| Formula | Symmetry | System | Theory | Result |
|---|---|---|---|---|
| ZrVAl2 | I4/mmm | on the lattice of TiVAl2 | GGA-PBEsol | mean density of states in a window of roughly ±0.2 eV centred on EF 0.605 states/eV per atom; mean Fermi velocity ⟨vF⟩ 3.939 10⁵ m/s; direction-averaged Drude plasma frequency 4.765 eV; basal-plane Drude plasma energy ħω_p 4.638 eV; free-carrier plasma energy in the c direction 5.009 eV; ρ × λ (directional average) 10.42 10⁻¹⁶ Ω m² |
| BaPdCuGa | #160 | - | r²SCAN | ρab (phonon-limited, 300 K) 22.16 μΩ·cm; phonon resistivity ρph parallel to c at room temperature 176.5 μΩ·cm; λep 0.742; electron mean free path at room temperature 4.199 nm |
| Hf2V2W3 | #166 | - | HSE | mean density of states in a window of roughly ±0.2 eV centred on EF 0.694 states/eV per atom |
| Rh3CoGa2 | #10 | - | HSE | cell volume per atom 13 Å3/atom |
| Nb2IrCo3 | #166 | - | GGA-PBEsol | cell volume per atom 13 Å3/atom |
| Ba2SiO4 | #70 | - | r2SCANh | computed smallest valence-to-conduction band gap at the same k-point 5.619 eV |
| NbRh2Al | #123 | - | GGA-PBEsol | frequency of the lowest Γ-point optical mode (negative values denote imaginary frequencies) 134.3 1/cm |
| ZrLiSi | P-6m2 | - | HSE | C13 69.49 GPa; C33 184.3 GPa; C44 93.47 GPa; VRH Poisson's ratio 0.194; longitudinal acoustic velocity (polycrystalline average) 7.021 km/s; polycrystalline shear wave velocity 4.327 km/s |
| Au3VS2Te2 | #35 | - | GGA-PBEsol | polycrystalline shear wave velocity 1.519 km/s; elastic Debye temperature θD 169.9 K |
| LiTiZnGa | #47 | - | HSE | computed Eg 0.0 eV |
| ScInS2 | #194 | - | GGA-PBEsol | frequency of the lowest Γ-point optical mode (negative values denote imaginary frequencies) 36.88 1/cm |
| WNi2Al | #123 | - | MACE-MPA-0 (machine-learned potential) | cell volume per atom 13 Å3/atom |
| ScGaAl2N4 | #65 | - | r²SCAN | electron band mass 0.56 m_e |
| HfAuIn | #216 | - | MS0 | heat of formation -0.6 eV atom⁻¹ |
| Li2TlBiBr6 | #148 | - | HSE | cell volume per atom 34 Å3/atom |
| NiPd5In2Sn4 | #71 | - | HISS | cell volume per atom 20 Å3/atom |
| La2NiP2 | #139 | - | PBEsol+SOC | mean density of states in a window of roughly ±0.2 eV centred on EF 0.294 states/eV per atom |
| TiNb5C3 | R3 | - | r²SCAN | mean density of states in a window of roughly ±0.2 eV centred on EF 0.562 states/eV per atom |
| Rb2Ag2SeTe | P-6m2 | - | r²SCAN | cell length a 4.704 Å; lattice parameter c 10.06 Å; volumetric mass density 5.107 g/cc; ⟨dNN⟩ 3.022 Å |
| Sr2Cu2CdO2Se2 | #139 | lattice parameters set to Sr2Cu2ZnO2Se2 values | r2SCAN+rVV10 | mean density of states in a window of roughly ±0.2 eV centred on EF 0.017 states/eV per atom |
| ScLaSi2 | #38 | - | LDA | heat of formation -0.7 eV atom⁻¹ |
| L12 PtPd3 | #221 | - | HSE | cell volume per atom 15 Å3/atom |
| Sb2S2Te | #166 | (0001) in-plane biaxial strain of -1.5% | r2SCAN+D4 | cell volume per atom 27 Å3/atom |
| MgHfO3 | R32 | - | HSE | computed Eg 5.3 eV |